First-principles data

* tetragonal CeRu₄Sn₆ (I4̄2m, #121): HSE06 (remark: doubtful: it includes the strain energy of another functional's geometry) formation energy -0.46 eV/atom
* monoclinic Sr₄SnPbS₆ (C2, #5): B3PW91 calculated band gap 3.24 eV
* rhombohedral Hf₂V₃Rh (R3̄m, #166), substitutional Zr impurity at the Hf site (Zr_Hf), site fraction 1/8: optB86b-vdW (remark: doubtful: the average over energy may be far from the value at the Fermi level itself, and can even change the other way) density of states within about 0.4 eV of the Fermi level 0.964 states/eV per atom
* triclinic Cu₄Hg₂Ge₂Te₇S (P1, #1): SG4 (remark: doubtful: it includes the strain energy of another functional's geometry) energy of mixing from Cu2HgGeS4 and Cu2HgGeTe4 in the Pmn21 structure 10.67 meV/atom
* tetragonal Cr₈N(100) surface (P4₂/mnm, #136), 12.4 Å thick: r²SCAN mean distance to the nearest neighbour 2.106 Å, distance between the film's outermost nuclei 10.90 Å, shortest distance between two atoms 1.843 Å
* monoclinic Ca₆MgGa (C2/m, #12): PBEsol lattice constant a 7.561 Å, lattice constant b 7.565 Å, lattice constant c 10.06 Å
* Ga3Al4N7 (Cm), Fe substituting for Ga (site 3 of 3), 1 in 6: DSH calculated widest gap near the Fermi level 4.448 eV, calculated gap between filled and empty levels 4.448 eV, net spin moment of the cell 5 μB, largest spin moment on one atom 4.284 μB
* Zn4S2SeTe (I-4), neutral Li interstitial, 32-atom cell, from the pure elements: LDA (remark: doubtful: it includes the strain energy of another functional's geometry) formation energy 0.36 eV